Simulation summary

Within r2SCAN on HSE06 geometries, the tin-phosphorus pair (SnSi–PSi) in quartz (silica) (P3221, #154) (charge 0, spin 1/2, about C1 symmetry, nucleus: O with 1 Si at 1.59 Å and 1 Sn at 1.97 Å, 1.97 Å from the atom with the most spin) is found to have a ¹⁷O quadrupolar coupling constant CQ of -5.13 MHz and an integrated spin magnetization in the atom's Voronoi volume of 0.029 electrons.
Within r2SCAN on HSE06 geometries, a gold-for-zirconium substitution (AuZr) in m-zirconia (charge +2, spin 1/2, about C1 symmetry, nucleus: O with 3 Zr at 2.17 to 2.24 Å, with the most spin) is found to have a ¹⁷O quadrupolar coupling constant CQ of -11.5 MHz and an integrated spin magnetization in the atom's Voronoi volume of 0.712 electrons.
The vacancy-gallium pair (VO–GaTi) in rutile titanium dioxide (P42/mnm, #136) (charge 0, spin 1/2, about C1 symmetry, nucleus: O with 3 Ti at 1.86 to 2.02 Å, 2.02 Å from the atom with the most spin) was studied in HSE (remark: the defect's images may have set the spin's place; the sign means little, as η is near 1), where its ¹⁷O quadrupolar coupling constant CQ equals -1.26 MHz and its asymmetry parameter η equals 0.98.
Within r2SCAN on HSE06 geometries, the vacancy-nitrogen pair (VAl–NO) in theta-alumina (charge 0, spin 1, on the Al site with 4 O at a mean 1.77 Å and the O site with 3 Al at a mean 1.83 Å, about Cs symmetry, nucleus: O with 4 Al at 1.84 to 1.99 Å, 2.55 Å from the atom with the most spin, mean of 2 alike) is found to have a ¹⁷O quadrupolar coupling constant CQ of -0.94 MHz and an integrated spin magnetization in the atom's Voronoi volume of 0.021 electrons.
Within r2SCAN on HSE06 geometries, Sc on Hf's site next to Si on Hf's site in monoclinic HfO2 (P21/c) (charge 0, spin 1/2, about C1 symmetry, nucleus: O with 1 Si at 1.83 Å and 2 Hf at 2.11 Å, 2.48 Å from the atom with the most spin) (remark: a lower, rearranged state exists) is found to have a ¹⁷O quadrupolar coupling constant CQ of -2.71 MHz and an integrated spin magnetization in the atom's Voronoi volume of 0.023 electrons.
Within HSE, an antimony-for-gallium substitution (SbGa) in monoclinic gallium oxide (charge +1, spin 1/2, on the Ga site with 6 O at a mean 2.00 Å, about Cs symmetry, nucleus: O with 3 Ga at 1.89 to 2.15 Å and 1 Sb at 2.09 Å, 2.09 Å from the atom with the most spin) (remark: this charge is never the stable one; the sign means little, as η is near 1) is found to have a ¹⁷O quadrupolar coupling constant CQ of 2.18 MHz and an asymmetry parameter η of 0.92.
The vacancy-fluorine pair (VZr–FO) in ZrSiO4 (zirconium silicate) (I41/amd, #141) (charge 0, spin 1/2, about C1 symmetry, nucleus: O with 1 Si at 1.61 Å and 2 Zr at 2.14 to 2.28 Å, 2.71 Å from the atom with the most spin) was studied in HSE (remark: this charge is never the stable one; the sign means little, as η is near 1), where its ¹⁷O quadrupolar coupling constant CQ equals -2.70 MHz and its asymmetry parameter η equals 0.99.
Within r2SCAN on HSE06 geometries, a cobalt-for-hafnium substitution (CoHf) in zircon-type hafnium silicate (charge -2, spin 3/2, about Cs symmetry, nucleus: O with 1 Si at 1.61 Å, 1 Hf at 2.16 Å and 1 Co at 2.19 Å, 2.19 Å from the atom with the most spin) (remark: the sign means little, as η is near 1) is found to have a ¹⁷O quadrupolar coupling constant CQ of 2.61 MHz.
The scandium-scandium pair (ScMg–ScMg) in rock-salt magnesium oxide (charge +1, spin 1/2, about D2h symmetry, nucleus: O with 4 Mg at 2.06 to 2.16 Å and 2 Sc at 2.15 to 2.16 Å, 2.15 Å from the atom with the most spin, mean of 2 alike) was studied in PBEsol on HSE06 geometries (remark: the sign means little, as η is near 1), where its ¹⁷O quadrupolar coupling constant CQ equals -1.00 MHz.
An aluminum-for-yttrium substitution (AlY) in cubic yttrium oxide (Ia-3, #206) (charge +2, spin 1, on the Y site with 6 O at a mean 2.28 Å, about C2 symmetry, nucleus: O with 4 Y at 2.22 to 2.38 Å, 2.74 Å from the atom with the most spin, mean of 2 alike) was studied in r2SCAN on HSE06 geometries (remark: the sign means little, as η is near 1), where its ¹⁷O quadrupolar coupling constant CQ equals -1.56 MHz.
Within r2SCAN on HSE06 geometries, the titanium-nitrogen pair (TiHf–NO) in HfZrO4 (HZO) (Pc, #7) (polar orthorhombic phase, Hf and Zr in alternate (001) planes, charge 0, spin 1/2, on the O site with 2 Hf and 1 Zr at a mean 2.11 Å, about C1 symmetry, nucleus: O with 2 Zr at 2.03 to 2.15 Å and 1 Hf at 2.14 Å, 2.88 Å from the atom with the most spin) (remark: this charge is never the stable one) is found to have a ¹⁷O quadrupolar coupling constant CQ of 1.74 MHz and an integrated spin magnetization in the atom's Voronoi volume of 0.018 electrons.
A sulfur-for-oxygen substitution (SO) in alpha-quartz germanium dioxide (charge +1, spin 1/2, about C1 symmetry, nucleus: O with 2 Ge at 1.74 to 1.75 Å, 2.94 Å from the atom with the most spin) was studied in r2SCAN on HSE06 geometries (remark: a lower, rearranged state exists), where its ¹⁷O quadrupolar coupling constant CQ equals -7.30 MHz and its integrated spin magnetization in the atom's Voronoi volume equals 0.028 electrons.
Ir on Ti's site in tetragonal SrTiO3 (I4/mcm) (charge 0, spin 1/2, about C1 symmetry, nucleus: O with 1 Ti at 1.94 Å, 1 Ir at 1.97 Å and 2 Sr at 2.67 to 2.70 Å, 1.97 Å from the atom with the most spin, mean of 2 alike) was studied in r2SCAN on HSE06 geometries (remark: some of the distortion may be the host's own), where its ¹⁷O quadrupolar coupling constant CQ equals -4.64 MHz and its integrated spin magnetization in the atom's Voronoi volume equals 0.077 electrons.